{"compound": "I", "system": "sheet", "method": "rev-vdW-DF2", "WF [eV]": 5.66}
{"compound": "CsCl-type NiMn", "system": "-2% biaxial strain in the (001) plane", "method": "DFT-PBE", "DOS near EF (about ±0.2 eV) [states/eV per atom]": 0.650, "avg. Fermi velocity vF [10⁵ m/s]": 3.924, "DOS spin polarization near EF [%]": -54.42, "max. atomic spin moment ms [μ_B]": 3.539, "direction-averaged in-plane stress σip (positive for tension) [GPa]": 0.134}
{"compound": "Ti2Nb2CN3", "space_group": "Pmmm, orthorhombic", "system": "+2% biaxial strain in the (100) plane", "method": "DFT-PBEsol", "unit-cell parameter a [Å]": 3.018, "lattice parameter b [Å]": 4.397, "length of lattice vector c [Å]": 6.257, "D_calc [g/cm³]": 6.713, "mean NN distance [Å]": 2.162, "shortest Nb–neighbor distance in the first coordination shell [Å]": 2.136}
{"compound": "ordered In0.5Al0.5Bi", "space_group": "P3m1, trigonal", "method": "PET-OMAD-S (machine-learned potential)", "enthalpy of formation [eV/atom]": 0.10}
{"compound": "BaTiO3", "space_group": "Amm2, orthorhombic", "system": "-4.5% biaxial strain in the (010) plane", "experimental value": "unstrained BaTiO3 (P4mm): electronic permittivity = 5.8 (from n squared); unstrained BaTiO3 (orthorhombic, Amm2): refractive index = 2.395 (at 589 nm, least principal value)", "method": "DFT-PBEsol", "orientationally averaged electronic relative permittivity εr,∞": 5.858, "long-wavelength index of refraction (isotropic average)": 2.420}
{"compound": "HfZrTi2Si8", "space_group": "C222, orthorhombic", "method": "PET-OMat-S (machine-learned potential)", "minimum optical phonon frequency ω_min at the Γ point (imaginary modes negative) [cm^-1]": 97.49}
{"compound": "ordered W0.5Mo0.5O3", "space_group": "C2/m, monoclinic", "method": "DFT-PBEsol", "V/N [Å3/atom]": 12.8}
{"compound": "W3MoS3Se5", "space_group": "Cm, monoclinic", "system": "+0.8% biaxial strain in the (100) plane", "method": "PBE+D3(BJ)", "strain energy per atom [meV atom⁻¹]": 1.767, "direction-averaged in-plane stress σip (positive for tension) [GPa]": 1.961}